We ran r2SCAN on r2SCAN+rVV10 geometries on a surface N atom (bonded to 2 H and 2 Si; donating 2 H bonds to N; 1.4 Å below the adsorbate-free surface's top heavy atom) beside the adsorbed product of the step N-MoF5* + NH3 → N-MoF4(NH2)* + HF (earlier: MoF6 binds at N-H and loses F as HF) on (0001)-oriented β-Si₃N₄ with surface concentrations of 6.0 × 10¹⁴ NH₂/cm² and 6.0 × 10¹⁴ NH/cm² (coverage 0.67 per nm²) (remark: the product may have lower forms) and found that its Bader charge of N (ground state) is -1.82 e and its Bader charge of N (with the core hole, counting its charge) is -1.54 e.
We ran r2SCAN on Sb on Ga's site in wurtzite GaN (P63mc) (charge 0, atom: N with 3 Ga at 1.94 to 1.97 Å and 1 Sb at 2.09 Å, 2.1 Å from the defect) and found that its Bader charge of N (ground state) is -1.60 e and its change in the Bader charge of N (from the perfect crystal) is 0.01 e.